Simulation summary

Crystal; Space group; Functional; Longitudinal speed of sound in a polycrystal [km/s]; Transverse speed of sound in a polycrystal [km/s]; Elastic Debye temperature [K]
B2 AlIr; Pm3̄m, no. 221; CHGNet 0.3.0 (machine-learned potential); 4.776; 2.106; 295.6